Crystal, Symmetry, System, Method, Remark, Result
sapphire (Al2O3), -, "substitutional Ca impurity at the Al site next to a substitutional C impurity at the Al site (Ca(Al)–C(Al)), charge -3, spin 1/2, about C1 symmetry, nucleus: Al with 6 O at 1.81 to 2.04 Å, 2.78 Å from the atom with the most spin", r2SCAN on HSE06 geometries, -, quadrupole coupling eQVzz/h of ²⁷Al -3.26 MHz; net spin on the atom (in its Voronoi cell) 0.011 electrons
Ga-Zn-O in the amorphous phase (Ga:Zn at. ratio 1:1), -, "Zn atom (bonded to 4 O; 3.42 Å from the defect) at interstitial H (charge -1; as H on metal; nearest metals Zn at 1.6 Å, Zn at 1.8 Å, Ga at 2.9 Å, Zn at 3.2 Å and Zn at 3.3 Å)", r2SCAN, "not checked against measurements; a learned potential made the glass; usually not the lowest form at this charge; without the cell's charged background, about 0.2 eV higher per unit of positive charge; with the core hole its sign may differ", initial-state Zn 1s binding-energy shift (relative to its element's mean in the defect-free film) 0.44 eV; initial-state Zn 1s binding-energy shift (relative to the same atom without the defect) 0.26 eV
diamond cubic Si, Fd-3m, "Sb on Si's site next to interstitial C, net spin 1 μB at charge 0 and 0 μB at charge -1", HISS, "such barriers missed their lab check, and real ones can be far lower", classical capture barrier from the configuration-coordinate curves (electron capture at charge 0) 0.04 eV; Marcus capture barrier (electron capture at charge 0) 0.04 eV
gas-phase conversion of ZrCl3F to ZrCl2F2 via protonolysis by HF with release of HCl, -, -, ωB97X-D3(BJ), -, "activation entropy at 298 K and 1 bar (from separated reactants, singlet path) -138.4 J/(mol K); zero-point contribution to the activation enthalpy (from separated reactants, singlet path) -3.7 kJ/mol"
ordered Hf0.5Zr0.5O2, P-1, "substitutional Ca impurity at the Hf site (Ca(Hf)), alloy with ordered site occupancies", DD-RSH-CAM, -, transition level above valence band (0/-2) 1.95 eV; transition level below conduction band (0/-2) 4.58 eV
the reaction cyclo[CCHCHCHCHCH]* → cyclo[CCCHCHCHCH]* + H* on Ru/Si-terminated CsCl-type RuSi(110) precovered with 12.3 Si per nm², -, 0.97 nm² cell, harmonic transition-state theory on optB88-vdW//rev-vdW-DF2, "the same calculation in rev-vdW-DF2 missed its lab check on clean surfaces' barriers; the surface itself rearranges; the barrier may be too high, as the path starts above the reactants' lowest state", log10 of the forward rate constant in s⁻¹ (200 °C) 2.9; log10 of the forward rate constant in s⁻¹ (300 °C) 4.6; log10 of the forward rate constant in s⁻¹ (400 °C) 5.8
first intermediate in the aqueous cleavage of the Sc-O bond of Sc(OH)2(H2O)-OSi(OH)3 (a cluster model of a silicate of Sc) by H3PO4, -, "3 further explicit waters, etchant at 1 mol/L, a path on which the metal first binds the new group; at this point: with the bond whole and a new group other than water on the metal", ωB97M-V/SMD//B3LYP-D4, -, Sc-O Wiberg bond order (bond to the leaving group) 0.74; intrinsic atomic orbital charge on the central Sc 1.37 e; intrinsic atomic orbital charge on the leaving O -0.97 e
"thermal ALD of Ni on Ni(111) from Ni(tmeda)Cl2, then HI, then H2", -, "doses: 10 Pa for 2 s then 100 Pa for 10 s then 100 Pa for 10 s, with 5 s purges, tmeda: tetramethylethylenediamine", a mean-field microkinetic model on r2SCAN+rVV10//rev-vdW-DF2 (worse than guessing on published processes), "this model missed its lab check; the model has no sink for the precursor's carbon, so any that stays limits growth; no sign that the precursor is stable; the precursor may be bound too weakly, as this method favours another spin", highest temperature of the ALD window (scanned from 50 to 400 °C) 350 °C
Al(N(CH3)2)2Cl* decomposition to Al(N(CH3)2)2* + Cl* on the Al termination of NiAl(100), -, -, r2SCAN+rVV10//rev-vdW-DF2, this method puts whole depositions too far uphill, reaction energy (each species adsorbed separately) 0.15 eV
polar orthorhombic ZrO2 (space group 29) with cation-site Tm at 6.25% and compensating O vacancies on 1.56% of the O sublattice, -, "zero external stress, single Zr30Tm2O63 SQS cell, concerted ferroelectric switching via tetragonal geometry", HSE06 on r2SCAN+rVV10 geometries, not checked against measurements, switching barrier 30.3 meV per formula unit
the reaction CH3OH* → CH2OH* + H* on Rh(211) precovered with 1.7 acac per nm², -, "1.78 nm² cell, acac: acetylacetonate", rev-vdW-DF2, "the barrier may be too high, as the path starts above the reactants' lowest state", C-H distance in the transition state (breaking bond) 1.49 Å; magnitude of the transition state's imaginary frequency (rigid slab) 798 cm-1; net Bader charge on the adsorbate in the transition state 0.06 e; zero-point correction to the forward barrier -0.17 eV
surface reaction Ti(CH3)Cl3* + AlCl3* ⟶ Ti(CH3)Cl2* + AlCl4* on the Al-terminated Al3Ti(110) slab, -, -, rev-vdW-DF2, further bonds break past the saddle, Ti-Cl distance in the transition state (breaking bond) 3.43 Å; Cl-Al distance in the transition state (forming bond) 2.36 Å; magnitude of the transition state's imaginary frequency (rigid slab) 62 cm-1; net Bader charge on the adsorbate in the transition state -3.05 e; zero-point correction to the forward barrier -0.02 eV